Computed values

- the reaction CH3OH* + I* → CH3O* + HI* on Mo(110) precovered with 5.3 I per nm², 1.12 nm² cell: r²SCAN+rVV10//rev-vdW-DF2 (remark: not checked against measurements; the layer rearranges into a higher form than its reference, and a lower one may exist) reaction energy with each species adsorbed separately 0.75 eV
- amorphous SiO2 (1.4 free OH per nm²), ligand transfer O* + TaF5 → O-TaF4* + F*, which hands F to a top Si atom (originally bonded to 4 O), 1.45 nm² surface cell: RPBE//r²SCAN+rVV10 (remark: not checked against measurements; one patch of a glass that a learned potential made; other bonds change too; the site is in a strained three-membered ring; the surface is metastable, as it has a lower form) reaction energy with the separated reactants as the zero of energy -1.09 eV
- carbon-depositing step CCHCHCHCC* → CCHCHCHC* + C* on mixed aluminum/ruthenium-terminated RuAl(110): optB88-vdW//rev-vdW-DF2 (remark: not checked against measurements) reaction energy with each species adsorbed separately -0.53 eV
- the reaction AlCpI* → AlI* + (Cp)* on Al-terminated D023-ZrAl3(110): rev-vdW-DF2 (remark: this method puts whole depositions too far uphill) reaction energy with each species adsorbed separately 0.25 eV